Relaxed structures from a DFT study of one NO molecule in amorphous TiSi2O6

They can include metastable forms, forms that only their symmetry keeps from distorting, and reference structures, such as a clean host or a free molecule. Many lattices were held, and may come from another functional. Learned potentials proposed many of the starting structures, and made any amorphous part.

A cell of the film with one added NO (1 N, 73 O, 24 Si and 12 Ti atoms, net moment 1 μB), relaxed in r2SCAN+rVV10:
110
Lattice="11.3747 0.2908 -0.1007 0.285 11.7383 -0.0142 -0.1017 -0.0138 11.7786" pbc="T T T"
O 1.759 1.44 0.049
O 7.776 3.025 -0.047
O 10.337 3.67 0.128
O 2.378 9.415 0.155
Si 0.79 9.793 0.24
O 11.295 8.723 0.281
O 4.543 11.082 0.521
O 9.519 1.178 0.732
O 2.362 5.1 0.661
O 10.74 6.209 0.67
O 8.699 7.928 0.65
Si 3.901 9.608 0.7
Si 9.154 2.775 0.759
Ti 6.261 11.611 0.845
Si 10.29 7.71 1.014
O 5.878 1.506 1.648
O 4.19 3.487 1.611
O 6.462 7.521 1.611
O 0.531 10.658 1.572
Si 2.898 4.385 1.993
Ti 10.427 0.409 2.111
O 4.031 9.241 2.245
O 8.924 3.13 2.319
O 7.05 10.827 2.291
Si 5.305 2.744 2.51
Ti 7.991 7.319 2.452
O 1.734 3.426 2.582
O 10.041 7.86 2.629
O 11.341 1.781 2.735
O 8.278 5.609 2.84
O 6.44 3.798 2.934
O 3.333 5.495 3.094
Si 7.999 4.069 3.243
O 9.602 11.418 3.343
Si 1.121 2.319 3.574
Si 4.259 9.772 3.752
Ti 7.852 11.546 3.782
O 4.619 2.221 3.887
O 4.626 11.354 3.876
O 2.222 1.219 4.031
O 7.998 8.088 4.185
O 5.451 8.865 4.349
Si 3.753 1.01 4.5
O 7.266 1.436 4.538
O 2.849 9.582 4.481
Ti 10.189 8.044 4.602
O 0.482 8.433 4.575
O 8.361 3.761 4.796
O 0.455 3.021 4.873
Ti 3.492 5.67 4.892
Si 6.895 8.912 5.084
O 7.423 10.444 5.129
O 10.441 6.408 5.26
Si 1.902 8.583 5.318
O 2.645 4.229 5.547
O 5.179 5.63 5.546
O 2.626 7.144 5.46
Si 7.722 2.529 5.662
O 3.808 1.014 6.117
O 9.683 8.915 6.13
Si 1.304 3.541 6.152
O 6.5 3.124 6.537
O 6.711 8.324 6.57
O 8.777 1.799 6.679
Si 10.702 5.995 6.848
O 1.72 9.277 6.763
O 0.462 4.577 7.031
Ti 5.74 4.717 7.027
O 1.684 2.29 7.085
O 4.302 9.817 7.215
Si 2.853 1.236 7.419
O 9.345 5.551 7.567
O 11.241 7.369 7.559
Si 10.133 8.573 7.666
Si 2.76 10.008 7.75
O 2.449 11.583 7.842
O 4.219 4.308 7.938
Ti 5.715 8.961 7.944
O 6.774 5.631 8.132
Si 8.779 1.514 8.271
O 10.781 9.863 8.368
O 8.88 8.019 8.536
O 10.096 0.69 8.745
O 3.7 1.803 8.672
O 4.737 7.669 8.818
O 7.462 0.684 8.856
Ti 8.303 6.307 8.923
O 6.533 10.191 8.962
O 8.475 2.868 9.121
Si 4.065 3.298 9.192
O 2.631 9.323 9.218
Si 10.456 10.979 9.477
O 5.518 3.182 9.907
Ti 3.489 7.96 10.03
Si 7.449 11.055 10.015
Ti 7.054 2.324 10.189
O 2.947 3.852 10.206
O 9.031 10.668 10.178
O 9.229 5.571 10.326
O 2.51 6.478 10.26
O 7.012 7.268 10.278
O 0.491 4.773 10.514
O 0.244 10.601 10.705
Si 2.052 5.034 10.839
N 0.952 1.611 10.916
O 6.582 0.602 10.988
Si 10.468 5.115 11.234
O 6.945 10.072 11.424
O 4.609 8.528 11.505
Ti 6.773 8.223 11.661

A cell of the film with one added NO (1 N, 73 O, 24 Si and 12 Ti atoms, net moment 1 μB), relaxed in r2SCAN+rVV10:
110
Lattice="11.3747 0.2908 -0.1007 0.285 11.7383 -0.0142 -0.1017 -0.0138 11.7786" pbc="T T T"
O 7.774 3.015 -0.039
O 10.339 3.65 0.11
O 2.371 9.416 0.162
O 11.3 8.699 0.278
Si 0.781 9.781 0.251
O 4.535 11.087 0.524
O 9.518 1.17 0.741
O 2.358 5.095 0.661
O 10.728 6.19 0.677
O 8.698 7.924 0.653
Si 3.895 9.611 0.705
Si 9.156 2.768 0.76
Ti 6.256 11.61 0.85
Si 10.289 7.696 1.016
O 4.191 3.489 1.614
O 6.461 7.523 1.615
O 0.51 10.624 1.596
O 5.874 1.505 1.651
Si 2.896 4.382 1.992
Ti 10.426 0.399 2.122
O 8.937 3.14 2.317
O 4.028 9.246 2.25
O 7.05 10.828 2.294
Si 5.307 2.746 2.512
Ti 7.989 7.322 2.457
O 1.734 3.427 2.589
O 10.042 7.855 2.631
O 11.35 1.771 2.734
O 6.447 3.795 2.931
O 8.276 5.614 2.85
O 3.33 5.497 3.092
Si 8.005 4.071 3.245
O 9.599 11.42 3.358
Si 1.124 2.315 3.577
Si 4.259 9.778 3.757
Ti 7.847 11.546 3.789
O 4.623 2.226 3.891
O 4.634 11.359 3.878
O 2.228 1.219 4.035
O 7.999 8.096 4.188
O 5.449 8.867 4.353
Si 3.759 1.014 4.503
O 7.266 1.438 4.542
O 2.85 9.596 4.488
Ti 10.191 8.049 4.604
O 0.483 8.44 4.577
O 8.367 3.759 4.797
O 0.457 3.013 4.877
Ti 3.491 5.675 4.889
Si 6.894 8.915 5.09
O 7.417 10.447 5.138
O 10.443 6.414 5.264
Si 1.903 8.591 5.32
O 2.643 4.236 5.545
O 5.18 5.632 5.538
O 2.63 7.153 5.456
Si 7.725 2.53 5.666
O 3.816 1.018 6.12
O 9.686 8.919 6.134
Si 1.306 3.543 6.153
O 6.504 3.128 6.538
O 6.709 8.324 6.574
O 8.777 1.798 6.685
O 1.718 9.281 6.768
Si 10.705 6 6.851
O 0.463 4.578 7.031
Ti 5.744 4.723 7.021
O 1.693 2.297 7.091
O 4.301 9.813 7.218
Si 2.862 1.241 7.421
O 9.349 5.554 7.571
O 11.244 7.374 7.564
Si 10.136 8.577 7.67
Si 2.76 10.012 7.754
O 2.456 11.589 7.844
O 4.224 4.314 7.933
Ti 5.711 8.955 7.95
O 6.775 5.641 8.125
Si 8.773 1.515 8.278
O 10.781 9.869 8.374
O 8.883 8.022 8.539
O 3.711 1.81 8.674
O 10.091 0.696 8.764
O 4.728 7.667 8.824
O 7.455 0.685 8.859
Ti 8.303 6.309 8.924
O 6.523 10.192 8.966
O 8.466 2.87 9.125
Si 4.069 3.308 9.189
O 2.63 9.331 9.224
Si 10.449 10.979 9.488
O 5.516 3.195 9.915
Ti 3.482 7.965 10.036
Si 7.439 11.055 10.017
Ti 7.047 2.325 10.195
O 2.945 3.862 10.196
O 9.019 10.664 10.178
O 9.223 5.566 10.328
O 2.5 6.485 10.268
O 7.009 7.273 10.276
O 0.485 4.774 10.511
O 1.153 1.54 10.661
O 0.225 10.598 10.726
Si 2.046 5.036 10.839
O 6.569 0.602 10.988
Si 10.463 5.104 11.231
O 6.938 10.073 11.429
O 4.604 8.531 11.511
N 1.575 1.416 11.738
Ti 6.771 8.223 11.664

A cell of the film with one added NO (1 N, 73 O, 24 Si and 12 Ti atoms, net moment 1 μB), relaxed in r2SCAN+rVV10:
110
Lattice="11.3747 0.2908 -0.1007 0.285 11.7383 -0.0142 -0.1017 -0.0138 11.7786" pbc="T T T"
O 7.726 3.109 0.009
O 10.319 3.769 0.128
O 2.312 9.474 0.195
O 11.237 8.783 0.274
Si 0.732 9.853 0.262
O 4.501 11.093 0.519
O 9.565 1.29 0.611
O 2.577 4.957 0.642
Si 9.147 2.866 0.744
O 10.762 6.277 0.725
O 8.668 7.955 0.671
Si 3.842 9.619 0.698
Ti 6.251 11.475 0.842
Si 10.262 7.768 1.038
O 4.335 3.188 1.584
O 6.435 7.453 1.603
O 0.417 10.704 1.592
Si 3.087 4.185 1.952
Ti 10.329 0.509 2.059
O 6.176 1.253 2.072
O 3.975 9.231 2.238
O 6.861 10.497 2.182
O 8.948 3.148 2.325
O 1.855 3.309 2.532
Ti 7.96 7.323 2.468
Si 5.426 2.602 2.637
O 10.005 7.918 2.647
O 11.312 1.815 2.741
O 8.279 5.616 2.869
O 6.472 3.76 3.008
O 3.573 5.269 3.057
O 9.234 11.619 3.051
Si 8.036 4.074 3.281
Si 1.151 2.285 3.554
Ti 7.52 11.714 3.56
Si 4.236 9.762 3.737
O 4.66 11.341 3.855
O 2.205 1.141 4.024
O 4.602 2.2 3.98
O 7.972 8.095 4.192
O 5.4 8.828 4.343
Si 3.728 0.959 4.522
O 2.822 9.646 4.483
O 7.221 1.465 4.647
Ti 10.172 8.059 4.609
O 0.495 8.37 4.56
O 0.535 3.056 4.836
O 8.417 3.76 4.827
Ti 3.586 5.63 4.837
O 7.334 10.532 4.918
O 11.22 11.419 4.884
Si 6.872 8.99 5.017
O 10.382 6.419 5.273
O 2.712 7.143 5.288
Si 1.926 8.554 5.271
O 2.689 4.267 5.58
O 5.227 5.643 5.585
Si 7.742 2.559 5.713
N 11.147 0.341 5.836
O 3.757 0.914 6.13
Si 1.34 3.567 6.147
O 9.694 8.973 6.121
O 6.746 8.486 6.542
O 6.549 3.18 6.608
O 8.81 1.858 6.737
Si 10.685 6.005 6.85
O 1.737 9.176 6.753
O 0.459 4.595 7.002
O 1.703 2.311 7.089
Ti 5.747 4.74 7.086
O 4.269 9.863 7.212
Si 2.805 1.182 7.421
O 9.344 5.55 7.593
O 11.216 7.387 7.558
Si 10.125 8.61 7.658
Si 2.722 9.972 7.75
O 2.35 11.543 7.829
Ti 5.721 9.056 7.909
O 4.222 4.26 7.958
O 6.771 5.659 8.194
Si 8.785 1.579 8.327
O 10.777 9.895 8.375
O 8.853 8.058 8.507
O 3.708 1.714 8.651
O 10.093 0.742 8.794
O 4.803 7.709 8.777
O 7.458 0.749 8.895
Ti 8.317 6.345 8.934
O 6.513 10.287 8.94
O 8.473 2.921 9.193
Si 4.044 3.214 9.175
O 2.621 9.266 9.213
Si 10.446 11.014 9.487
O 5.473 3.131 9.941
Ti 3.548 7.921 9.99
Si 7.441 11.111 10.013
O 2.867 3.718 10.147
Ti 7.043 2.355 10.247
O 9.014 10.687 10.171
O 9.295 5.695 10.339
O 2.661 6.387 10.259
O 7.005 7.263 10.321
O 0.544 4.852 10.587
O 0.226 10.663 10.717
Si 2.13 4.969 10.845
O 6.607 0.631 11.055
Si 10.506 5.209 11.266
O 6.906 10.079 11.371
O 4.563 8.546 11.504
Ti 6.753 8.219 11.688

A cell of the film with one added NO (1 N, 73 O, 24 Si and 12 Ti atoms, net moment 1 μB), relaxed in r2SCAN+rVV10:
110
Lattice="11.3747 0.2908 -0.1007 0.285 11.7383 -0.0142 -0.1017 -0.0138 11.7786" pbc="T T T"
O 7.727 3.075 0.051
O 10.311 3.734 0.142
O 2.313 9.469 0.189
O 11.241 8.762 0.272
Si 0.73 9.84 0.264
O 4.513 11.081 0.531
O 2.622 5 0.641
O 9.549 1.25 0.702
O 10.747 6.254 0.74
O 8.665 7.945 0.67
Si 3.845 9.609 0.693
Si 9.151 2.833 0.791
Ti 6.262 11.466 0.863
Si 10.26 7.753 1.038
O 4.36 3.206 1.583
O 6.429 7.459 1.602
O 0.423 10.68 1.602
Si 3.128 4.224 1.95
Ti 10.37 0.483 2.138
O 6.188 1.253 2.082
O 3.981 9.212 2.231
O 6.89 10.5 2.201
O 8.96 3.17 2.363
O 1.887 3.367 2.533
Ti 7.953 7.338 2.47
Si 5.439 2.606 2.641
O 10.002 7.915 2.646
O 11.351 1.872 2.661
O 8.266 5.637 2.891
O 6.476 3.766 3.024
O 3.617 5.299 3.062
O 9.257 11.606 3.127
Si 8.035 4.092 3.305
Si 1.168 2.326 3.519
Ti 7.535 11.725 3.586
Si 4.241 9.752 3.727
O 4.645 11.337 3.837
O 2.203 1.165 4.002
O 4.604 2.196 3.974
O 7.982 8.123 4.195
O 5.41 8.828 4.338
Si 3.723 0.958 4.507
O 2.835 9.623 4.478
Ti 10.149 8.065 4.609
O 0.452 8.447 4.551
O 7.224 1.485 4.66
N 0.257 11.23 4.672
O 0.527 3.058 4.814
Ti 3.567 5.642 4.845
O 8.404 3.79 4.856
O 7.316 10.55 4.948
Si 6.872 9.003 5.027
O 10.394 6.432 5.27
O 2.625 7.124 5.265
Si 1.896 8.567 5.258
O 2.696 4.246 5.568
O 5.193 5.691 5.617
O 11.113 11.856 5.554
Si 7.726 2.583 5.732
O 3.743 0.904 6.115
Si 1.336 3.56 6.129
O 9.688 8.977 6.13
O 6.745 8.484 6.547
O 6.51 3.199 6.601
O 1.728 9.18 6.745
O 8.784 1.897 6.768
Si 10.695 6.008 6.847
O 0.468 4.595 6.987
O 1.674 2.285 7.056
Ti 5.728 4.761 7.099
O 4.265 9.859 7.21
Si 2.795 1.178 7.408
O 9.357 5.548 7.593
O 11.225 7.39 7.554
Si 10.129 8.607 7.664
Si 2.716 9.971 7.743
O 2.345 11.541 7.829
Ti 5.716 9.055 7.912
O 4.212 4.284 7.986
O 6.785 5.652 8.199
Si 8.775 1.584 8.347
O 10.781 9.894 8.379
O 8.865 8.049 8.519
O 3.694 1.73 8.63
O 10.086 0.734 8.785
O 4.8 7.702 8.772
O 7.449 0.75 8.911
Ti 8.329 6.334 8.942
O 6.505 10.283 8.948
O 8.476 2.914 9.237
Si 4.041 3.216 9.184
O 2.614 9.26 9.205
Si 10.441 11.011 9.49
O 5.469 3.116 9.95
Ti 3.538 7.915 9.981
Si 7.436 11.106 10.022
O 2.868 3.708 10.167
O 2.643 6.382 10.232
O 9.009 10.682 10.169
Ti 7.041 2.348 10.279
O 9.301 5.67 10.345
O 7.011 7.252 10.317
O 0.548 4.826 10.622
O 0.217 10.658 10.725
Si 2.135 4.97 10.852
O 6.606 0.62 11.072
Si 10.501 5.177 11.286
O 6.909 10.069 11.38
O 4.56 8.536 11.494
Ti 6.75 8.21 11.682

A cell of the film with one added NO (1 N, 73 O, 24 Si and 12 Ti atoms, net moment 1 μB), relaxed in r2SCAN+rVV10:
110
Lattice="11.3747 0.2908 -0.1007 0.285 11.7383 -0.0142 -0.1017 -0.0138 11.7786" pbc="T T T"
O 1.592 1.714 0.035
O 10.379 3.667 0.083
O 2.435 9.378 0.092
O 11.341 8.743 0.247
Si 0.858 9.798 0.183
O 4.606 11.046 0.493
O 2.419 5.061 0.596
O 10.812 6.213 0.606
O 8.755 7.912 0.595
Si 3.956 9.571 0.645
O 9.581 1.168 0.683
Si 9.206 2.764 0.712
Ti 6.324 11.584 0.798
Si 10.348 7.707 0.961
O 0.635 10.685 1.508
O 5.935 1.481 1.596
O 4.222 3.436 1.559
O 6.519 7.509 1.554
Si 2.946 4.359 1.938
Ti 10.499 0.402 2.057
O 4.075 9.193 2.189
O 7.122 10.805 2.24
O 8.967 3.114 2.271
Ti 8.046 7.305 2.397
Si 5.356 2.717 2.457
O 1.772 3.427 2.55
O 10.095 7.842 2.576
O 11.373 1.781 2.716
O 8.325 5.594 2.785
O 6.48 3.786 2.872
O 3.4 5.472 3.03
Si 8.04 4.056 3.19
O 9.676 11.385 3.278
Si 1.169 2.313 3.539
Si 4.312 9.745 3.688
Ti 7.928 11.524 3.727
O 4.682 2.192 3.838
O 4.673 11.33 3.791
O 2.276 1.204 3.959
O 8.055 8.069 4.133
O 5.509 8.849 4.292
Si 3.804 0.98 4.431
O 2.906 9.568 4.427
O 7.336 1.416 4.48
Ti 10.249 8.021 4.549
O 0.539 8.414 4.517
O 8.398 3.753 4.745
Ti 3.556 5.656 4.829
O 0.522 3.004 4.851
Si 6.953 8.896 5.03
O 7.484 10.427 5.074
O 10.51 6.39 5.217
Si 1.959 8.567 5.262
O 2.686 7.128 5.399
O 2.72 4.213 5.495
O 5.241 5.618 5.485
Si 7.771 2.513 5.608
O 3.856 0.965 6.046
Si 1.384 3.532 6.118
O 9.743 8.901 6.072
O 6.542 3.099 6.479
O 6.766 8.31 6.516
O 8.827 1.792 6.63
O 1.774 9.265 6.705
Si 10.78 5.987 6.806
O 0.551 4.578 6.994
Ti 5.798 4.703 6.968
O 1.767 2.281 7.052
O 4.356 9.793 7.166
Si 2.928 1.208 7.361
O 9.428 5.534 7.529
O 11.309 7.369 7.51
Si 10.193 8.566 7.61
Si 2.814 9.987 7.7
O 2.513 11.565 7.802
O 4.284 4.306 7.895
Ti 5.769 8.938 7.893
O 6.846 5.614 8.061
Si 8.823 1.51 8.223
O 10.83 9.866 8.305
O 8.942 8.007 8.477
O 3.81 1.781 8.586
O 10.145 0.695 8.708
O 7.509 0.673 8.803
O 4.79 7.642 8.761
Ti 8.367 6.293 8.866
O 6.583 10.176 8.908
O 8.512 2.863 9.072
Si 4.125 3.277 9.132
O 2.678 9.286 9.16
Si 10.504 10.974 9.423
O 5.564 3.18 9.878
Ti 3.54 7.926 9.972
Si 7.497 11.042 9.959
Ti 7.096 2.311 10.145
O 2.971 3.796 10.127
O 9.079 10.657 10.12
O 2.577 6.431 10.198
O 7.069 7.258 10.213
O 9.278 5.564 10.281
O 0.536 4.751 10.452
O 0.292 10.601 10.65
Si 2.1 4.99 10.775
O 6.624 0.584 10.933
N 2.09 0.896 11.221
Si 10.521 5.106 11.183
O 4.667 8.501 11.444
O 7 10.055 11.37
Ti 6.831 8.206 11.602
O 7.723 2.989 11.685

A cell of the film with one added NO (1 N, 73 O, 24 Si and 12 Ti atoms, net moment 1 μB), relaxed in r2SCAN+rVV10:
110
Lattice="11.3747 0.2908 -0.1007 0.285 11.7383 -0.0142 -0.1017 -0.0138 11.7786" pbc="T T T"
O 7.698 3.048 -0.056
Ti 6.886 8.23 -0.067
O 10.268 3.671 0.166
O 2.404 9.368 0.205
O 11.3 8.733 0.325
Si 0.826 9.784 0.27
O 4.562 11.054 0.581
O 9.415 1.169 0.699
O 2.478 5.264 0.688
O 10.764 6.207 0.735
O 8.71 7.9 0.688
Si 9.07 2.775 0.762
Si 3.924 9.578 0.756
Ti 6.266 11.634 0.893
Si 10.304 7.711 1.057
O 0.563 10.694 1.571
O 5.837 1.542 1.658
O 4.157 3.513 1.686
O 6.471 7.532 1.665
Ti 10.405 0.428 2.044
Si 2.892 4.465 2.017
O 8.832 3.097 2.326
O 4.026 9.198 2.297
O 7.063 10.896 2.355
O 1.635 3.553 2.469
Ti 8.002 7.31 2.494
O 11.266 1.873 2.563
Si 5.276 2.754 2.568
O 10.045 7.882 2.668
O 8.271 5.594 2.858
O 6.401 3.806 3.028
O 3.302 5.494 3.2
Si 7.975 4.063 3.286
O 9.665 11.427 3.339
Si 1.04 2.402 3.42
O 2.157 1.286 3.778
Si 4.239 9.743 3.801
Ti 7.926 11.568 3.824
O 4.607 2.186 3.935
O 4.497 11.344 3.889
O 8.002 8.087 4.224
Si 3.609 1.021 4.432
O 5.486 8.915 4.387
O 7.369 1.467 4.551
Ti 10.173 8.064 4.637
O 2.871 9.451 4.563
O 0.366 3.06 4.737
O 0.494 8.377 4.65
O 8.398 3.784 4.832
Ti 3.446 5.555 5.004
Si 6.922 8.935 5.126
O 7.49 10.453 5.162
O 10.344 6.415 5.27
Si 1.908 8.48 5.409
O 2.594 4.069 5.597
O 5.156 5.589 5.593
O 2.573 7.015 5.581
Si 7.787 2.542 5.71
O 3.44 1.051 6.028
Si 1.156 3.481 6.088
O 9.674 8.946 6.166
O 6.554 3.143 6.573
O 6.714 8.348 6.61
O 8.844 1.818 6.735
N 5.954 0.544 6.752
Si 10.64 5.998 6.846
O 1.75 9.187 6.847
O 1.304 2.171 7.016
O 0.388 4.571 6.964
Ti 5.762 4.722 7.081
O 4.317 9.82 7.308
Si 2.563 1.236 7.379
O 9.307 5.549 7.6
O 11.216 7.358 7.557
O 5.343 0.449 7.735
Si 10.132 8.581 7.693
Si 2.761 9.985 7.812
O 2.344 11.535 7.875
O 4.21 4.371 7.963
Ti 5.738 8.945 8.017
O 6.767 5.657 8.19
Si 8.864 1.521 8.33
O 10.802 9.861 8.395
O 3.378 1.935 8.58
O 8.884 8.03 8.572
O 10.183 0.7 8.806
O 4.743 7.662 8.876
O 7.599 0.648 8.957
Ti 8.308 6.324 8.978
O 6.629 10.133 9.037
O 8.492 2.871 9.158
Si 3.984 3.311 9.162
O 2.654 9.338 9.297
Si 10.516 10.974 9.52
O 5.455 2.992 9.778
Ti 3.491 7.96 10.085
Si 7.526 11.016 10.099
Ti 7.044 2.283 10.18
O 2.453 6.51 10.221
O 2.996 3.905 10.283
O 7.023 7.26 10.326
O 9.113 10.641 10.265
O 9.278 5.61 10.36
O 0.522 4.729 10.625
O 0.322 10.594 10.724
Si 2.075 5.08 10.886
O 6.592 0.573 11.019
Si 10.477 5.11 11.3
O 7.001 10.06 11.508
O 4.638 8.509 11.556

A cell of the film with one added NO (1 N, 73 O, 24 Si and 12 Ti atoms, net moment 1 μB), relaxed in r2SCAN+rVV10:
110
Lattice="11.8276 0.0643 -0.23 0.0642 11.7037 0.0183 -0.2289 0.0183 12.0015" pbc="T T T"
Ti 5.116 7.835 -0.077
Ti 2.188 4.9 0.015
Si 2.796 9.74 0.145
O 10.577 4.523 0.216
O 2.482 11.311 0.323
O 6.611 0.19 0.397
O 6.828 8.184 0.401
Ti 5.31 3.998 0.646
O 9.162 0.437 0.927
O 4.033 6.982 1.159
O 9.941 7.771 1.315
N 10.903 8.431 1.313
O 6.31 5.34 1.382
O 2.254 1.945 1.529
O 2.549 9.038 1.616
Si 7.772 11.746 1.618
Si 1.982 0.362 1.674
O 2.198 4.552 1.799
O 0.387 0.146 1.883
Ti 10.685 1.134 1.893
O 4.491 3.217 2.042
Ti 10.315 4.552 2.021
Ti 6.915 8.682 2.12
O 7.816 10.254 2.224
Si 3.691 8.103 2.3
O 10.796 2.868 2.366
Si 2.89 3.188 2.353
O 5.131 8.906 2.446
O 8.595 4.798 2.518
Si 7.201 5.596 2.731
O 7.355 1.092 2.781
O 7.503 7.185 2.938
O 2.939 11.499 2.912
O 11.368 5.631 3.039
O 10.065 0.516 3.496
O 3.3 7.584 3.774
O 2.664 3.015 3.929
O 5.245 0.125 3.989
O 6.384 5.114 4.043
Si 6.539 1.083 4.177
Si 3.774 11.394 4.287
O 0.636 1.428 4.536
O 10.749 8.137 4.493
O 6.189 2.595 4.567
Ti 11.056 6.333 4.671
O 0.364 10.418 4.78
Ti 11.193 0.339 4.877
O 3.649 9.922 4.924
Si 2.071 1.988 5.018
Si 6.256 4.049 5.247
Si 3.776 8.325 5.151
O 3.088 0.763 5.307
O 9.594 5.501 5.303
O 7.418 0.513 5.417
Si 11.301 9.385 5.354
O 5.327 7.984 5.509
O 10.154 10.418 5.924
O 4.876 4.199 6.096
O 0.511 6.086 6.175
O 7.496 4.259 6.289
O 1.849 2.762 6.383
O 2.885 7.781 6.378
O 6.328 10.158 6.498
Si 8.994 4.792 6.637
O 10.905 1.022 6.686
Si 6.151 8.598 6.762
O 0.321 8.731 6.832
Si 6.968 11.588 6.84
O 7.569 7.835 6.947
O 9.934 3.551 7.066
Ti 1.345 7.335 7.209
O 5.738 0.786 7.484
Ti 10.058 11.359 7.6
Si 4.58 4.346 7.687
O 9.042 5.898 7.841
O 8.254 11.422 7.803
Si 2.241 2.759 7.936
O 3.012 4.19 8.109
O 5.008 5.823 8.06
O 5.332 8.39 8.162
O 3.32 1.597 8.339
Ti 10.866 2.544 8.257
Si 8.234 7.213 8.309
O 5.392 3.185 8.497
Si 4.93 1.62 8.603
O 10.92 10.107 8.573
O 0.842 2.607 8.707
Si 5.489 7.009 9.004
O 1.293 7.283 9.037
O 10.219 0.954 9.145
O 9.051 8.367 9.064
O 7.056 6.778 9.338
O 10.433 3.526 9.729
Si 10.188 9.275 9.764
O 5.269 1.023 10.071
O 4.644 7.018 10.36
O 7.865 1.258 10.524
Si 0.914 7.746 10.547
O 11.171 8.204 10.468
Ti 9.494 0.604 10.845
O 9.645 10.46 10.763
O 1.679 9.108 10.979
Si 6.381 1.322 11.206
Si 11.024 3.431 11.234
O 0.798 3.666 11.426
O 3.684 4.482 11.584
O 1.291 6.54 11.555
O 4.117 9.469 11.737
O 10.65 1.889 11.755
O 6.136 2.79 11.838

A cell of the film with one added NO (1 N, 73 O, 24 Si and 12 Ti atoms, net moment 1 μB), relaxed in r2SCAN+rVV10:
110
Lattice="11.8276 0.0643 -0.23 0.0642 11.7037 0.0183 -0.2289 0.0183 12.0015" pbc="T T T"
Ti 2.199 4.906 0.008
O 10.598 4.523 0.206
Si 2.793 9.756 0.154
O 2.475 11.324 0.33
O 6.618 0.192 0.386
O 6.815 8.2 0.399
Ti 5.321 4.001 0.648
O 9.166 0.452 0.926
N 9.906 7.061 1.15
O 4.044 7.001 1.159
O 10.639 7.946 1.305
O 6.325 5.339 1.387
O 2.252 1.958 1.531
Si 7.713 0.048 1.59
O 2.548 9.047 1.622
Si 1.977 0.376 1.682
O 2.207 4.565 1.792
O 0.383 0.161 1.894
Ti 10.686 1.165 1.893
O 4.494 3.222 2.04
Ti 10.314 4.6 2.016
Ti 6.905 8.691 2.12
O 7.824 10.251 2.204
O 10.797 2.899 2.337
Si 3.695 8.116 2.304
Si 2.892 3.2 2.352
O 5.13 8.922 2.467
O 8.594 4.769 2.558
Si 7.213 5.598 2.736
O 7.35 1.089 2.774
O 7.548 7.19 2.902
O 2.939 11.512 2.915
O 11.392 5.588 3.107
O 10.06 0.549 3.498
O 3.303 7.59 3.776
O 2.668 3.027 3.928
O 5.241 0.145 3.996
O 6.38 5.154 4.053
Si 6.538 1.103 4.171
Si 3.772 11.408 4.292
O 0.633 1.448 4.536
O 6.199 2.623 4.542
O 10.767 8.133 4.503
Ti 11.067 6.33 4.713
O 0.362 10.433 4.763
Ti 11.191 0.353 4.871
O 3.651 9.933 4.924
Si 2.069 2.004 5.018
Si 3.786 8.335 5.15
Si 6.253 4.069 5.242
O 3.081 0.774 5.31
O 9.587 5.536 5.348
Si 11.314 9.395 5.347
O 7.418 0.539 5.414
O 5.342 8.002 5.496
O 10.162 10.423 5.92
O 4.871 4.205 6.091
O 0.521 6.092 6.22
O 7.487 4.268 6.292
O 1.854 2.783 6.381
O 2.906 7.785 6.381
O 6.344 10.171 6.49
O 10.907 1.029 6.683
Si 8.979 4.802 6.663
Si 6.157 8.613 6.757
O 0.35 8.757 6.824
Si 6.973 11.606 6.834
O 7.569 7.843 6.963
O 9.92 3.556 7.077
Ti 1.363 7.358 7.219
O 5.739 0.797 7.479
Ti 10.062 11.362 7.596
Si 4.581 4.358 7.682
O 8.259 11.439 7.797
Si 2.244 2.773 7.934
O 9.008 5.889 7.883
O 5.011 5.837 8.05
O 3.015 4.203 8.113
O 5.318 8.411 8.147
O 3.324 1.611 8.336
Ti 10.868 2.546 8.253
Si 8.217 7.22 8.335
O 5.396 3.199 8.492
Si 4.934 1.634 8.598
O 10.912 10.101 8.569
O 0.844 2.614 8.702
Si 5.464 7.033 8.995
O 1.317 7.302 9.045
O 10.229 0.953 9.144
O 9.041 8.368 9.089
O 7.026 6.812 9.36
O 10.443 3.524 9.728
Si 10.19 9.277 9.771
O 5.277 1.035 10.065
O 4.599 7.051 10.34
O 7.875 1.265 10.519
O 11.176 8.202 10.463
Si 0.921 7.756 10.552
Ti 9.505 0.61 10.845
O 9.658 10.465 10.771
O 1.677 9.12 10.99
Si 6.391 1.328 11.199
Si 11.043 3.43 11.23
O 0.818 3.667 11.415
O 3.701 4.498 11.584
O 1.294 6.549 11.562
O 4.116 9.49 11.749
O 10.668 1.888 11.751
O 6.145 2.794 11.837
Ti 4.878 7.869 11.908
